{"formula": "NiVO4", "sg": "P2/c, No. 13", "xc": "SevenNet-l3i5 (machine-learned potential)", "remark": "without LO-TO splitting", "highest zone-center phonon frequency [cm⁻¹]": 689}
{"formula": "Ti2CoRuSi2", "sg": "R3m, No. 160", "xc": "PET-OMat-S (machine-learned potential)", "remark": "without LO-TO splitting", "highest zone-center phonon frequency [cm⁻¹]": 328}
{"formula": "Ti4AuAsN2", "sg": "P-6m2, No. 187", "xc": "MACE-MPA-0 (machine-learned potential)", "remark": "without LO-TO splitting", "highest zone-center phonon frequency [cm⁻¹]": 500}
{"formula": "AuRh7", "sg": "Fm-3m, No. 225", "xc": "PBEsol", "remark": "without LO-TO splitting", "highest zone-center phonon frequency [cm⁻¹]": 245}
{"formula": "Hg3STe2", "sg": "Imm2", "xc": "PET-OMAD-S (machine-learned potential)", "remark": "without LO-TO splitting", "highest zone-center phonon frequency [cm⁻¹]": 245}
{"formula": "AlZnSbO", "sg": "P4/nmm, No. 129", "xc": "MACE-MPA-0 (machine-learned potential)", "remark": "without LO-TO splitting", "highest zone-center phonon frequency [cm⁻¹]": 546}
{"formula": "NbRu6Si5", "sg": "Cmmm, No. 65", "xc": "PET-OMat-S (machine-learned potential)", "remark": "without LO-TO splitting", "highest zone-center phonon frequency [cm⁻¹]": 411}
{"formula": "ZrTiSi", "sg": "P-62m", "xc": "SevenNet-l3i5 (machine-learned potential)", "remark": "without LO-TO splitting", "highest zone-center phonon frequency [cm⁻¹]": 360}